Calculated properties

[DFT (LDA)] Cu [Fm-3m], +1.5% biaxial strain in the (110) plane, other dimensions held: density of states within about 0.2 eV of the Fermi level = 0.291 states/eV per atom, mean Fermi velocity = 11.12 10⁵ m/s, Drude plasma energy (mean over directions) = 9.195 eV, resistivity times mean free path, ρλ (mean over directions) = 6.502 10⁻¹⁶ Ω m², energy relative to the unstrained cell = 5.805 meV/atom, mean in-plane stress, positive in tension = 5.810 GPa [experiment: unstrained Cu (Fm-3m): plasma energy = 9.3 eV (bulk)]
[DFT-PBEsol] Rb3SeO4H [P-43m], same cell size and shape as Cs3SeO4H: static permittivity = 11